Calculated properties

Task: estimate the r²SCAN+rVV10 result for the reaction SiH3CH3(g) → SiH2CH3* + H* (dissociative adsorption) at the two atoms of one dimer (bare Ge and bare Ge) on bare Si(001)-2×1 capped with three atomic layers of Ge (2.36 nm² cell).
Answer: transition-state interatomic distance of the Si–Ge bond made in the reaction 2.96 Å, transition-state interatomic distance of the H–Ge bond made in the reaction 1.59 Å, R(Si-H) in the transition-state geometry, bond broken 2.10 Å and lower-bound estimate of the transition structure's imaginary frequency 188 cm⁻¹

Task: estimate the rev-vdW-DF2 result for the reaction RhCp(CO)2* → RhCp(CO)* + CO* on Rh(111) precovered with 1.3 (Cp) per nm² (1.57 nm² cell).
Answer: length of the breaking Rh-C bond in the transition state 2.58 Å, transition-state imaginary-mode wavenumber with immobile slab atoms, sign dropped 122 cm⁻¹, Bader charge on the adsorbate in the transition state (net) -0.24 e and change in forward activation energy on including zero-point energy -0.01 eV

Q: What does scalar-relativistic PBE0 give for the Cs + Hf system (two neutral atoms in free space) (lowest electronic state found, spin-unrestricted) (remark: unlike r2SCAN's)?
A: The net number of unpaired electrons at 0.5 Å is 3 and the net number of unpaired electrons at 1.3 Å is 5.

Task: estimate the LAK on r²SCAN geometries result for an O atom (bonded to 4 In; 3.37 Å from the defect) at interstitial H (charge +1; as a hydroxyl; nearest metals In at 2.5 Å, In at 2.6 Å, In at 2.9 Å, In at 3.1 Å and In at 3.3 Å) in amorphous-phase In2O3 (remark: such values missed their lab check; a learned potential made the glass; the structure isn't a minimum in HSE06).
Answer: ¹⁷O quadrupole coupling constant (C_Q) 1.43 MHz